Calculated properties

Calculations on C$_{14}$H$_{32}$B$_{2}$MnO$_{18}$ (P$\bar{1}$, no. 2) with r2SCAN+rVV10 yield a 2p orbital population per C atom (occupied states) of 2.6, an occupied C 2p band center relative to the valence band maximum of -5.65 eV, a 2p orbital population per O atom (occupied states) of 4.9 and an occupied O 2p band center relative to the valence band maximum of -5.71 eV.